interstitial H near the interface of SiO2 on relaxed Si0.75Ge0.25(001), 5.8 Å inside a-SiO$_{2}$ from interface 2, coordinated by 1 O (q = +1) or 1 Si (q = -1) by TASK (remark: one site in one model; one charge is only metastable; its depth differs with its charge; the same calculation in HSE06 missed its lab check) -> 0/-1 CTL relative to the Si$_{0.75}$Ge$_{0.25}$ VBM -0.49 eV
silicon vacancy near the interface of pseudomorphic silicon on Si$_{0.75}$Ge$_{0.25}$(001), depth in Si$_{0.75}$Ge$_{0.25}$ = 7.6 Å relative to interface 1, first-shell neighbours 1×Ge, 3×Si by r2SCAN (remark: one site in one model; one charge is only metastable; a broken-symmetry spin state; the same calculation in HSE06 missed its lab check) -> +1/0 CTL relative to the Si$_{0.75}$Ge$_{0.25}$ VBM -0.09 eV